| Compound | Space group | Method | Result |
|---|---|---|---|
| Na7H5O | No. 63 | r²SCAN | electron effective mass along the c axis 0.45 m_0; me*[100] 0.90 m_0; electron effective mass along the b axis 1.9 m_0 |
| MnInTiTe3 | P21/m | r2SCAN+rVV10 | me*[100] 0.49 m_0; electron effective mass along the b axis 5.1 m_0; out-of-plane (⊥ ab) electron effective mass m* 8.7 m_0 |
| SrPTe3 | No. 14 | r2SCAN+rVV10 | electron effective mass m* along a direction tilted 23° from the reciprocal axis a* 0.59 m_0; electron effective mass along the b axis 0.60 m_0; electron mass 3° off the [10−1] direction 1.4 m_0 |
| LiCo2TeO6 | No. 1 | r2SCAN+U | electron effective mass me* at 9° from c 4.3 m_0; electron mass 23° off the [110] direction 5.1 m_0; electron mass 9° off the [1−10] direction 8.6 m_0 |
| C12H17N3O2S | Pc | r2SCAN+rVV10 | electron effective mass at 4° from the normal to the ab plane 2.6 m_0; electron effective mass along the b axis 5.3 m_0; effective electron mass at 4° to the a direction 7.6 m_0 |
| CdRhF6 | R-3 | r²SCAN | in-plane electron effective mass m*ab 20 m_0; electron effective mass along the c axis 8.9 m_0 |
| VSb(SeO3)4 | No. 14 | r²SCAN | electron effective mass along the b axis 6.5 m_0; electron effective mass me* at 5° from c 7.1 m_0; electron effective mass m* along a direction tilted 5° from the reciprocal axis a* 8.7 m_0 |
| RbZnBrCl2 | No. 11 | r2SCAN+rVV10 | electron effective mass m* along a direction tilted 7° from the reciprocal axis a* 0.40 m_0; electron effective mass me* at 7° from c 0.44 m_0; electron effective mass along the b axis 0.48 m_0 |
| C3H8NO6PZn | No. 14 | r2SCAN+rVV10 | electron effective mass along the b axis 0.66 m_0; electron effective mass along the c axis 0.70 m_0; me* (⊥ bc) 5.1 m_0 |
| KLa2NbO6 | No. 12 | r²SCAN | electron effective mass along the b axis 1.4 m_0; electron effective mass m* along a direction tilted 6° from the reciprocal axis a* 4.0 m_0; electron effective mass me* at 6° from c 10 m_0 |
| Ca4Al6CrO16 | I-4 | r²SCAN | in-plane electron effective mass m*ab 19 m_0; electron effective mass along the c axis 18 m_0 |
| K2Hg3Ge2S8 | No. 41 | r2SCAN+rVV10 | me*[100] 0.33 m_0; electron effective mass along the b axis 0.34 m_0; electron effective mass along the c axis 0.73 m_0 |